Simulation summary

crystal  symmetry  method  result
CoSbS3  Pnma  r²SCAN  quadrupole coupling size (Sb) 304 MHz; highest NQR line (Sb) 90.6 MHz
C₁₆H₁₈Au₂Cl₂S₂  P2₁/c  r2SCAN+rVV10  quadrupole coupling size (Cl) 35.2 MHz; highest NQR line (Cl) 17.6 MHz
calcium lanthanum copper sulfide (CaLaCuS₃)  Pnma  r²SCAN  quadrupole coupling size (La) 24.3 MHz; highest NQR line (La) 4.94 MHz; field gradient Vzz (Cu) 1.56 ×10²¹ V/m²; field gradient's asymmetry (Cu) 0.23; quadrupole coupling size (Cu) 8.27 MHz; highest NQR line (Cu) 4.17 MHz
lutetium nickel silicide (LuNi₂Si₂)  I4/mmm  r²SCAN  quadrupole coupling size (Ni) 1.05 MHz; highest NQR line (Ni) 0.523 MHz; field gradient Vzz (Si) 1.63 ×10²¹ V/m²; field gradient's asymmetry (Si) 0.00
BiZn₂KRbAs  P3m1  r2SCAN+rVV10  quadrupole coupling size (K) 1.05 MHz; highest NQR line (K) 0.527 MHz; field gradient Vzz (Bi) -11.5 ×10²¹ V/m²; field gradient's asymmetry (Bi) 0.00; quadrupole coupling size (Bi) 118 MHz; highest NQR line (Bi) 19.6 MHz
hafnium zirconium aluminum antimonide (Hf₃Zr₃AlSb₂)  P6̄2m  r²SCAN  quadrupole coupling size (Zr) 8.15 MHz; highest NQR line (Zr) 2.44 MHz; field gradient Vzz (Al) -2.22 ×10²¹ V/m²; field gradient's asymmetry (Al) 0.00; quadrupole coupling size (Al) 7.86 MHz; highest NQR line (Al) 2.36 MHz
TiPdAg  I4mm  r²SCAN  quadrupole coupling size (Pd) 95.0 MHz; highest NQR line (Pd) 28.5 MHz; field gradient Vzz (Ag) -4.59 ×10²¹ V/m²; field gradient's asymmetry (Ag) 0.00
strontium manganese indium bromide (SrMnInBr₅)  C2/c  r2SCAN+U+rVV10  quadrupole coupling size (Mn) 12.0 MHz; highest NQR line (Mn) 3.37 MHz; field gradient Vzz (In) 6.83 ×10²¹ V/m²; field gradient's asymmetry (In) 0.41; quadrupole coupling size (In) 128 MHz; highest NQR line (In) 21.0 MHz
aluminum chromium fluoride (AlCrF₅)  Immm  r2SCAN+U  quadrupole coupling size (Cr) 26.7 MHz; highest NQR line (Cr) 13.6 MHz
Rb2NpI4Cl2  C2/m  r2SCAN+U  quadrupole coupling size (I) 290 MHz; highest NQR line (I) 83.8 MHz; field gradient Vzz (Cl) 4.87 ×10²¹ V/m²; field gradient's asymmetry (Cl) 0.42; quadrupole coupling size (Cl) 9.63 MHz; highest NQR line (Cl) 4.95 MHz
potassium lithium strontium fluoride (K₂Li₂SrF₇)  C2/m  r²SCAN  quadrupole coupling size (Li) 0.071 MHz; highest NQR line (Li) 0.036 MHz; field gradient Vzz (Sr) -4.52 ×10²¹ V/m²; field gradient's asymmetry (Sr) 0.54; quadrupole coupling size (Sr) 33.4 MHz; highest NQR line (Sr) 5.42 MHz
Ta₄NiPt intermetallic  P4/mcc  r²SCAN  quadrupole coupling size (Ni) 25.8 MHz; highest NQR line (Ni) 12.9 MHz